HfTa4Si3 (I4/mcm), (101) surface, 4.5 Å film by DFT-PBEsol => specific surface energy 2.25 J m-2
AlBN2 (No. 160), (11-20) surface, 5.7 Å film by LAK (remark: doubtful: it includes the strain energy of another functional's geometry) => specific surface energy 0.73 J m-2
Ta4NbGe3 (tantalum niobium germanide) (No. 140), (010) surface, 10.1 Å film by DFT-PBEsol => specific surface energy 2.71 J m-2
Pt7Ni2 (P-31m), (11-20) surface, 7.1 Å film by DFT-HSE06 (remark: doubtful: it includes the strain energy of another functional's geometry) => specific surface energy 2.02 J m-2